Task: estimate the DFT (r2SCAN) result for the S(F) defect in rhombohedral AlF3 (remark: this charge state isn't settled).
Answer: shortest S–F separation, defect charge +5 1.51 Å, sulfur displacement from the lattice site in the +5 charge state 0.89 Å, shortest S–F separation, defect charge +4 1.55 Å, sulfur displacement from the lattice site in the +4 charge state 1.45 Å, shortest S–F separation, defect charge +2 1.75 Å and sulfur displacement from the lattice site in the +2 charge state 1.25 Å